DFT results

Calculations on VWO4 (No. 10) ([001] axis strained uniaxially by +1.5%) with DFT-r2SCAN yield a calculated band gap of 0.00 eV.

With PBE0@PBE, we obtain for zinc tantalate (ZnTa2O6) (No. 12) (20 GPa) a calculated band gap of 6.15 eV. Experimentally, ZnTa2O6 (Pbcn) at ambient pressure has a band gap of 4.36 eV.

Calculations on Ti2AlCuO6 (No. 146) ((0001)-plane biaxial strain: +1.2%) with DFT-PBEsol yield a calculated band gap of 1.04 eV.

Calculations on an atomically thin sheet of tin monosulfide (SnS) with DFT-PBE yield a calculated band gap of 1.15 eV.

With DFT-PBEsol, we obtain for Pb2ZrTiO6 (I4mm) (+1.6% uniaxial strain along [001]) a calculated band gap of 2.17 eV.

Calculations on TiZrSi4 (No. 38) ([010] axis strained uniaxially by +1%) with DFT-r2SCAN yield a calculated band gap of 0.00 eV.

Calculations on a sheet of TaSnSe4 (+4.8% biaxial strain in its plane) with revPBE yield a calculated band gap of 0.00 eV.

With DFT-PBEsol, we obtain for Ta2WTi (No. 12) (C2/m ordering, 44% unlike pairs) a calculated band gap of 0.00 eV.

With DFT-HSE06, we obtain for an atomically thin sheet of MoSeTe a calculated band gap of 1.81 eV.

With PBE0, we obtain for TiSiN2O (No. 9) a calculated band gap of 4.54 eV.

Calculations on AgCu2Ga (P4/mmm) (+3% biaxial strain in the (001) plane) with DFT (LDA) yield a calculated band gap of 0.00 eV.

Calculations on Al2PBi (No. 156) with PBE+D3(BJ) yield a calculated band gap of 0.00 eV.

Calculations on Hf2SrPbO6 (No. 99) with DFT-HSE06 yield a calculated band gap of 4.44 eV.

With vdW-DF-cx, we obtain for Mg2PI (No. 160) a calculated band gap of 1.15 eV.

With DFT (LDA), we obtain for cubic perovskite cesium calcium fluoride ((001)-plane biaxial strain: +2%) a calculated band gap of 6.76 eV.

Calculations on Pt4GeSi3 (Pm) (-1.6% uniaxial strain along [010]) with DFT-PBE yield a calculated band gap of 0.00 eV.